DFT results

Q: What does EAM (force field) give for orthorhombic Al3Cu7Ag2 (010) [Imm2, orthorhombic] (5.5 Å thick)?
A: The E_surf is 1.50 J m⁻².